Calculated properties

- boron oxyfluoride (BOF) (#29), gap: G0W0, wavelength: 308, thickness: 500: r²SCAN with independent particles and G0W0's gap, at 308 nm index of refraction at λ = 308 nm (if hν is below the direct bandgap) 1.44, optical birefringence at λ = 308 nm (provided ħω is below the direct bandgap) 0.013